PBEsol predicts that copper atoms randomly occupying ruthenium lattice sites in Ru (P6_3/mmc, hexagonal) (N_defects/N_sites = 3.1/100) has a typical Cu–Cu NN distance of 3.70 angstrom, a typical interatomic distance from copper to the closest ruthenium atom of 2.62 angstrom and a typical Ru–Ru NN distance of 2.61 angstrom.